Calculated properties

crystal  space group  system  functional  remark  result
otherwise H-covered Si(001)-2×1  -  reaction SnH3* + H* → SnH2* + H2(g) (elimination from an adsorbed fragment; the group's H leaves with the other site's H) at the two atoms of one dimer (Si-SnH3 and Si-H), 2.36 nm² cell  HSE06-D3(BJ)//r2SCAN+rVV10  not checked against measurements; a state may be no true minimum; the path's product lies well above the lowest  activation barrier for the reverse reaction, starting from the adsorbed products 0.07 eV
O-vacancy defect in amorphous SnO<sub>2</sub>  -  E<sub>F</sub> − E<sub>CBM</sub> = 0, Δμ = 0 with respect to ½O<sub>2</sub>  HISS  a learned potential made the glass; not checked against measurements  site-to-site variation (standard deviation) of ΔH<sub>f</sub> for the defect with charge +2 0.63 eV
gaseous OsOCl3  -  name: trichlorooxoosmium  binary-encounter-Bethe (BEB) theory on G0W0 levels//ωB97X-D3(BJ)  not checked against measurements  maximum total EI cross section 16.7 Å²; energy of the electron-impact ionisation cross-section maximum 74 eV
the gas-phase ligand exchange W(CH3)6 + AlH3 → WH(CH3)5 + AlH2(CH3)  -  -  ωB97M-V//ωB97X-D3(BJ) (ωB97X-V for some structures)  -  Eckart-barrier tunneling enhancement factor at the highest saddle point at 100 °C 1; Eckart-barrier tunneling enhancement factor at the highest saddle point at 200 °C 1; Eckart-barrier tunneling enhancement factor at the highest saddle point at 300 °C 1; Eckart-barrier tunneling enhancement factor at the highest saddle point at 400 °C 1
the aqueous oxidation of the Si-Ge bond of Si(GeH3)2(OH)-GeH3 (a cluster model of SiGe) by H2O2 with HF  -  3 further explicit waters, etchant at 1 mol/L, its parts already together, multistep oxidation  PBE0-D3(BJ)/SMD//B3LYP-D4  this method missed its lab check; the change with temperature is unreliable; a structure keeps a stray imaginary mode; ωB97M-V's barriers for Ge and SiGe are far above those from measured etch rates  log10(k<sub>Eyring</sub>/s⁻¹) per bond at 80 °C with 1 mol/L pre-associated etchant -0.7
amorphous oxide with a metal composition of In:Ga:Zn = 1:2:1  -  O atom (bonded to 3 Ga; 3.61 Å from the defect) at an O vacancy holding one H (charge +1; as H on metal; the missing O was bonded to 1 In and 2 Zn; nearest metals Zn at 1.9 Å, In at 1.9 Å, Zn at 1.9 Å, Ga at 3.5 Å and Ga at 3.7 Å)  r²SCAN  not checked against measurements; a learned potential made the glass; includes a lasting rearrangement of the glass; without the cell's charged background, about 0.2 eV higher per unit of positive charge; with the core hole its sign may differ  initial-state O 1s core-level binding energy shift relative to the O average in the defect-free film 0.27 eV; initial-state oxygen 1s core-electron binding energy minus that of the same atom without the defect 0.18 eV
HfZrO4  Pc  Sr on Hf's site next to W on Hf's site, polar orthorhombic phase, Hf and Zr in alternate (001) planes, charge +1, spin 1/2, about C1 symmetry, nucleus: W with 7 O at 1.77 to 2.30 Å, part of the defect, 3.77 Å from the atom with the most spin  DD-PBE0 on HSE06 geometries  transition-metal guests' couplings missed their lab check; this charge is never the stable one; the isotropic part lacks core polarization  ¹⁸³W anisotropic HFCC (A∥ − A<sub>iso</sub>)/2 0.03 MHz
gas-phase dissociation MoCl5(OSiMe3)⁺ → MoCl4(OSiMe3) + Cl⁺  -  -  ωB97M-V//ωB97X-D3(BJ)  not checked against measurements; far from the other functionals; the ion is at best metastable  ΔE<sub>diss</sub>(0 K) 4.74 eV
cubic diamond (carbon)  -  Se<sub>C</sub>, Q = -1, S = 1/2, point group ~Cs  DD-PBE0 on HSE06 geometries  this charge is never the stable one; probably depends on the cell's size  N↑ − N↓ summed over all C atoms 0.80 electrons; N↑ − N↓ summed over all Se atoms 0.20 electrons
amorphous ternary oxide containing indium and zinc in a mole ratio of 1 to 3  -  O atom (neighbours In at 2.03 Å (which has 6 O), In at 2.07 Å (5 O), In at 2.10 Å (6 O)), defect-free, melt-quenched sample 7, broadened by 1 eV, energy scale aligned to the experimental peak of ZnO  r2SCAN with half a core hole  such values missed their lab check; a learned potential made the glass  O K-edge absorption threshold (taken at a cross-section of 0.25 Mb) 531.17 eV; center of gravity of the O K-edge absorption from 528 to 548 eV 538.63 eV; O K-edge XANES peak energy (peak 1 of 3) 533.7 eV; hν at the 2nd of 3 O K-edge absorption maxima 539.4 eV; position of the 3rd of 3 oxygen K-edge X-ray absorption peaks 546.8 eV
amorphous ternary oxide containing indium and zinc in a mole ratio of 1 to 5  -  O atom (bonded to 1 In and 3 Zn; 2.67 Å from the defect) at an O vacancy holding one H (charge -1; as H on metal; the missing O was bonded to 1 In and 3 Zn; nearest metals Zn at 1.7 Å, Zn at 1.9 Å, In at 2.1 Å, Zn at 2.6 Å and Zn at 2.9 Å)  r²SCAN  not checked against measurements; a learned potential made the glass; it may ionize in a larger cell; metals trap two of the electrons, and in HSE06 such forms are almost never as stable as charge +1; without the cell's charged background, about 0.2 eV higher per unit of positive charge; with the core hole its sign may differ  initial-state O 1s core-level binding energy shift relative to the O average in the defect-free film -0.23 eV; initial-state oxygen 1s core-electron binding energy minus that of the same atom without the defect -0.28 eV
gaseous Pt(PF3)4  -  name: tetrakis(trifluorophosphine)platinum  binary-encounter-Bethe (BEB) theory on G0W0 levels//ωB97X-D3(BJ)  not checked against measurements  electron collisional ionisation rate coefficient in a Maxwellian plasma with kT_e = 2 eV 4.1e-16 m³/s; electron collisional ionisation rate coefficient in a Maxwellian plasma with kT_e = 3 eV 3.3e-15 m³/s; electron collisional ionisation rate coefficient in a Maxwellian plasma with kT_e = 5 eV 2.4e-14 m³/s; electron collisional ionisation rate coefficient in a Maxwellian plasma with kT_e = 10 eV 1.5e-13 m³/s
wurtzite AlN with 25% Mg and 25% Ge on the cation sublattice  -  zero stress, one Al<sub>24</sub>Mg<sub>12</sub>Ge<sub>12</sub>N<sub>48</sub> SQS supercell, coherent switching path through the planar layered-hexagonal structure  r2SCAN+rVV10  this method missed its lab check; real films switch at far lower fields  intrinsic coercive field from the maximum slope of the switching path, forward 33.7 MV/cm; theoretical intrinsic coercivity from the steepest slope of the polarization-reversal path, backward 31.1 MV/cm
gaseous SiF3(Me-amd)  -  name: (N,N'-dimethylacetamidinato)trifluorosilane  G0W0@ωB97X-D3(BJ)//ωB97X-D3(BJ)  -  E<sub>B</sub> of occupied level 7 (numbered from the HOMO, degenerate levels grouped) 14.7 eV; E<sub>B</sub> of occupied level 8 (numbered from the HOMO, degenerate levels grouped) 14.8 eV; E<sub>B</sub> of occupied level 9 (numbered from the HOMO, degenerate levels grouped) 15.1 eV; E<sub>B</sub> of occupied level 10 (numbered from the HOMO, degenerate levels grouped) 15.2 eV; E<sub>B</sub> of occupied level 11 (numbered from the HOMO, degenerate levels grouped) 15.3 eV; E<sub>B</sub> of occupied level 12 (numbered from the HOMO, degenerate levels grouped) 15.5 eV
amorphous SiO<sub>2</sub> after drying, with 1.4 free OH/nm² and exposed, strained Si centers  -  C atom (bonded to N and 3 C; one of 2 alike) of intact adsorbed SiH2(NHtBu)2, θ = 0.69 nm⁻²  HSE06 ΔSCF on r2SCAN+rVV10 geometries  its lab check passed, but had no case like this; one small patch, and a learned potential made the glass; the surface is metastable, as it has a lower form  C 1s binding energy (referenced to the vacuum level of the adsorbate-free surface, calibrated to one measured line) 292.51 eV
hydroxylated m-ZrO<sub>2</sub>(-111) surface at a bridging OH coverage of 4.5 nm⁻²  -  band of the Hf-O stretch of O bonded to Hf and three Zr (mixed with the Zr-O stretch of O bonded to Hf and three Zr; Hf-O stretch of OH bonded to Hf and two Zr; one mode per cell) at the reacting site after the step O-HfCl3* + H2O → O-HfCl2(OH)* + HCl (earlier: HfCl4 binds at O-H and loses Cl as HCl), A<sub>cell</sub> = 1.3 nm²  GGA-PBEsol  the product may have lower forms  mean length of the bonds involved in the stretch 2.142 angstrom
monoclinic HfO<sub>2</sub>(001) hydroxylated to 7.6 bridging OH/nm²  -  reaction O-H* + AlEt3 → O-AlEt2* + C2H6 (first ligand exchange), lateral cell size 1.06 nm²  HSE06-D3(BJ)//r2SCAN+rVV10  not checked against measurements  energy of adsorption of the unreacted species (exothermic taken as negative) -2.08 eV; reaction energy with reactants and products at infinite separation -2.49 eV; reaction energy from separated reactants to separated products at the most favorable site found -3.52 eV; reaction energy from isolated reactants to adsorbed products (before desorption) -2.78 eV; energy change on desorption of the product molecule (adsorbed → gas) 0.29 eV
an Al vacancy near the interface of SiO2 on the polar faces of Al0.25Ga0.75N  -  5.9 Å into the Al0.25Ga0.75N from interface 1, the metal face, (0001), of Al0.25Ga0.75N against SiO2, at a site bonded to 4 N  r²SCAN  one site in one model; shallow levels aren't counted; the defect moves or rebonds away from this site; a broken-symmetry spin state  equilibrium charge state with E<sub>F</sub> = E<sub>VBM</sub> of Al<sub>0.25</sub>Ga<sub>0.75</sub>N 3 e; thermodynamically stable charge state at E<sub>F</sub> = E<sub>CBM</sub> in Al<sub>0.25</sub>Ga<sub>0.75</sub>N -3 e
MgO(100) with 2 Cl substituted for each O at 0.7 per nm², from the bare surface  -  recoil ejection of Mg from the surface, outward normal kick, Mg site with 4 Mg-O and 1 Mg-Cl bonds to the surface, 2.45 Å down from the uppermost atom, 1.41 nm² surface cell at 0 K  HSE06 on r2SCAN geometries  not checked against measurements  vertical dissociation energy for removing a neutral magnesium atom at fixed geometry 10.59 eV
H-free amorphous silicon oxycarbide with 9 at.% C (Si<sub>42</sub>C<sub>10</sub>O<sub>64</sub> model)  -  reaction Si-O + HBr → Si-Br + H-O of one molecule with one Si-O bond, min. found across such bonds  rev-vdW-DF2 on r2SCAN+rVV10 geometries  the same calculation in r2SCAN+rVV10 missed its lab check on reaction energies; the glass is a bond-switching model  energy change on reaction, starting from the free gas and the gas-free glass (negative when favoured) -0.72 eV
amorphous ternary oxide containing indium and gallium in a mole ratio of 3 to 1  -  O atom (neighbours Ga at 1.86 Å (which has 4 O), Ga at 1.94 Å (5 O), In at 2.23 Å (3 O); 2.61 Å from the defect) at an O vacancy with one H 2.6 Å away (charge -1; as H on metal; the missing O was bonded to 3 In; the metals nearest to the vacant site are In at 1.6 Å, In at 2.2 Å, In at 2.5 Å, In at 2.8 Å and Ga at 3.0 Å)  LAK ΔSCF on r2SCAN geometries  not checked against measurements; a learned potential made the glass; it may ionize in a larger cell; metals trap two of the electrons, and in HSE06 such forms are almost never as stable as charge +1; without the cell's charged background, about 0.2 eV higher per unit of positive charge  O 1s core-level shift (CLS) from the mean O binding energy in the pristine film 0.19 eV
gaseous YCl3(NMe3)  -  name: trichloro(trimethylamine)yttrium  binary-encounter-Bethe (BEB) theory on Hartree-Fock orbitals with an ωB97M-V threshold  not checked against measurements  electron collisional ionisation rate coefficient in a Maxwellian plasma with kT_e = 2 eV 3.6e-16 m³/s; electron collisional ionisation rate coefficient in a Maxwellian plasma with kT_e = 3 eV 3.6e-15 m³/s; electron collisional ionisation rate coefficient in a Maxwellian plasma with kT_e = 5 eV 2.7e-14 m³/s; electron collisional ionisation rate coefficient in a Maxwellian plasma with kT_e = 10 eV 1.5e-13 m³/s
vitreous InGaZnO<sub>4</sub>  -  reaction In-O + HCl → In-Cl + H-O of one molecule with one In-O bond, bond length 2.15 Å (representative site), attacked In bonded to 5 O, leaving O bonded to 1 Ga, 1 Zn and 2 In, angles to the bond 105°, 106° and 120°  PBE0-D3(BJ) on r2SCAN+rVV10 geometries  a learned potential made the glass; the molecule falls apart with no barrier  calculated Γ-point band gap of the product supercell 3.36 eV
GaN(10-10) with all Ga on-top sites singly occupied by NH<sub>2</sub> and all N on-top sites by H  -  band of the bend of NH bonded to three Ga (2 modes per cell) at the reacting site after the step N-H* + HfCl4 → N-HfCl3* + HCl, A<sub>cell</sub> = 1.0 nm²  r2SCAN+rVV10  the product may have lower forms  lowest harmonic normal-mode frequency within the band 973 1/cm; harmonic wavenumber of the highest mode in the band 1006 1/cm; harmonic IR band position for out-of-plane polarization 989 1/cm; ν̃_harm for in-plane polarised light 982 1/cm